DFT results

According to r2SCAN, the Al_Cu–Cl_Cu defect pair in copper (Cu) (space group Fm-3m) (108-site supercell, 2.94 Å apart, on lattice sites 2.53 Å apart, sharing no host neighbours) has a change in relaxation volume upon pair formation of 0.8 Å³, a largest displacement among the host lattice atoms of 0.15 Å, a Bader charge on Al of 1.64 e, a shortest aluminum-copper distance of 2.49 Å, a displacement of Al from the ideal lattice site of 0.10 Å and a Bader charge on Cl of -0.63 e.
At the r2SCAN level, the Mn_Al + N_i defect complex in aluminium (Al) (space group Fm-3m) (108-site supercell, pair separation 3.43 Å, 2 common host neighbors, N coordinated by 4 Al) shows a change in relaxation volume upon pair formation of 0.9 Å³, a largest displacement among the host lattice atoms of 0.16 Å, a Bader charge on Mn of -0.37 e, a shortest manganese-aluminum distance of 2.73 Å, a displacement of Mn from the ideal lattice site of 0.08 Å and a Bader charge on N of -2.46 e.
At the r2SCAN level, the Ti_Mo + O_i defect complex in molybdenum (Mo) (space group Im-3m) (108-site supercell, pair separation 1.94 Å, 2 common host neighbors, O coordinated by 3 Mo) shows a change in relaxation volume upon pair formation of 0.1 Å³, a largest displacement among the host lattice atoms of 0.33 Å, a Bader charge on Ti of 1.30 e, a shortest titanium-molybdenum distance of 2.73 Å, a displacement of Ti from the ideal lattice site of 0.03 Å and a Bader charge on O of -1.28 e.
According to r2SCAN, the Ti-C pair (Ti on Ru's site and interstitial C) in Ru (space group P63/mmc) (96-site supercell, 4.52 Å apart, sharing 1 host neighbour, C beside 6 Ru) has a change in relaxation volume upon pair formation of -0.2 Å³, a largest displacement among the host lattice atoms of 0.12 Å, a Bader charge on Ti of 1.42 e, a shortest titanium-ruthenium distance of 2.59 Å, a displacement of Ti from the ideal lattice site of 0.04 Å and a Bader charge on C of -0.83 e.